Computed values

Within PBEsol+DMFT, the Cr-Sn compound Cr₃Sn (Pm3̄n) is found to have a largest lasting moment of a d shell in the paramagnet of 0.394 μB, a largest instantaneous moment of a d shell of 2.095 μB and a mass enhancement of the quasiparticles of 1.453.
Within PBEsol+DMFT, the Hf-Mn-Rh-Ir compound HfMnRhIr (P4̄2m) is found to have a largest lasting moment of a d shell in the paramagnet of 3.948 μB and a largest instantaneous moment of a d shell of 4.053 μB.
the titanium tantalum gallium carbide TiTaGaC (P3̄m1) was studied in PBEsol+DMFT, where its largest lasting moment of a d shell in the paramagnet equals 0.054 μB, its largest instantaneous moment of a d shell equals 1.554 μB and its mass enhancement of the quasiparticles equals 1.043.
Within PBEsol+DMFT, the lithium ruthenium oxide Li₂RuO₃ (C2/c) (C2-type order, 56% pairs of dissimilar atoms) is found to have a largest lasting moment of a d shell in the paramagnet of 1.229 μB, a largest instantaneous moment of a d shell of 1.875 μB and a mass enhancement of the quasiparticles of 2.567.
Within PBEsol+DMFT, the Co-Al compound CoAl₃ (P6₃/mmc) (+2.25% uniaxial strain parallel to [0001]) is found to have a largest lasting moment of a d shell in the paramagnet of 0.041 μB, a largest instantaneous moment of a d shell of 1.316 μB and a mass enhancement of the quasiparticles of 1.119.
Within PBEsol+DMFT, the titanium telluride TiTe₃ (P4/mmm) (at the lattice parameters of SnTe₃) is found to have a largest lasting moment of a d shell in the paramagnet of 1.947 μB and a largest instantaneous moment of a d shell of 2.126 μB.
Within PBEsol+DMFT, the iron niobium sulfide FeNb₂S₆ (Cm) (Cm-type order, 56% pairs of dissimilar atoms) is found to have a largest lasting moment of a d shell in the paramagnet of 0.461 μB, a largest instantaneous moment of a d shell of 1.760 μB and a mass enhancement of the quasiparticles of 1.521.
Within PBEsol+DMFT, the tungsten vanadium oxide WVO₄ (I4₁md) is found to have a largest lasting moment of a d shell in the paramagnet of 0.431 μB, a largest instantaneous moment of a d shell of 1.603 μB and a mass enhancement of the quasiparticles of 1.413.
Within PBEsol+DMFT, Fe3Al (Fm-3m) is found to have a largest lasting moment of a d shell in the paramagnet of 2.208 μB and a largest instantaneous moment of a d shell of 2.537 μB.
Within PBEsol+DMFT, the Ir-Co-Ga compound IrCoGa₂ (P4/mmm) is found to have a largest lasting moment of a d shell in the paramagnet of 0.272 μB, a largest instantaneous moment of a d shell of 1.388 μB and a mass enhancement of the quasiparticles of 1.478.
the magnesium niobium oxide MgNb₂O₅ (Cmcm) was studied in PBEsol+DMFT, where its largest lasting moment of a d shell in the paramagnet equals 0.160 μB, its largest instantaneous moment of a d shell equals 1.417 μB and its mass enhancement of the quasiparticles equals 1.185.
the Fe-Ni-Pd compound Fe₂Ni₅Pd₅ (Pmmm) (Pmmm-type order, 33% pairs of dissimilar atoms) was studied in PBEsol+DMFT, where its largest lasting moment of a d shell in the paramagnet equals 2.975 μB and its largest instantaneous moment of a d shell equals 3.082 μB.